Computed values

Crystal, Space group, System, Functional, Remark, Result
Ca5PdAg4, P4/mmm, "(101) surface, 7.1 Å film", r2SCAN, -, average nearest-neighbor distance ⟨d_NN⟩ 2.969 Å; slab thickness between the outermost nuclei 6.186 Å; minimum nearest-neighbour distance 2.727 Å
Hf3Nb2C3N2, -, "(110) film, about 9 Å thick (on the ordered crystal's own axes)", PBEsol, -, lattice parameter a 4.497 Å; b lattice parameter 22.62 Å; average nearest-neighbor distance ⟨d_NN⟩ 2.157 Å; separation of the outermost nuclei along the surface normal 6.966 Å
cubic Cl6CsNaRbY, F-43m, -, LDA, doubtful, hole effective mass (harmonic mean over directions) 1.517 m0
tetragonal Au9PdPt2, P4/mmm, "Au-site Zn (site 2 of 4), on 1 of 18 sublattice sites", HSE06, -, substitution energy E_sub -1.31 eV
orthorhombic Pd3Te2 (100) surface, Cmcm, 3.9 Å thick film, PET-OMat-S (machine-learned potential), -, surface energy σ 0.31 J m⁻²
tetragonal Al2AsBi (110) surface, I-42d, 8.5 Å thick film, LDA, -, surface energy σ 0.70 J m⁻²
monoclinic BeHg9Mg2S6Te6, Cm, -, r2SCAN, -, density 6.715 g/cm^3; average nearest-neighbor distance ⟨d_NN⟩ 2.523 Å; lattice parameter a 7.561 Å; b lattice parameter 13.08 Å; length of lattice vector c 14.33 Å; cell angle beta (conventional cell) 100.1 deg
tetragonal CuNiO2, I4122, -, HSE06, -, average DOS within approximately ±0.4 eV of the Fermi level 0.350 states/eV per atom; excess enthalpy over a mechanical mixture of P42/mmc CuO and P42/mmc NiO 30.83 meV per atom